Computed values

Compound	System	Method	Remark	Calculated electronic gap of the starting thin slab model, counting surface states [eV]	Position of the slab's highest filled level prior to reaction, with the vacuum level set to zero [eV]	E$_{LUMO}$ (slab, before reaction, vs. vacuum) [eV]	Calculated thin-slab band gap including surface states at the transition state [eV]
a-SiO$_2$ with a surface Si-CH$_3$ concentration of 4.1 × 10¹⁴ cm⁻²	etch step (*O)3Si(CH3) + H2O(g) → (*O)3Si(OH) + CH4(g) (H2O replacing CH3), Si site with initial Si-O bond lengths of 1.62, 1.64 and 1.67 Å and Si-C of 1.85 Å, cleavage of the 1.85 Å bond, 1.45 nm² surface cell	HSE06-D3(BJ)//r²SCAN+rVV10	one patch of a glass that a learned potential made; one site of one small amorphous model	6.96	-7.94	-0.98	6.71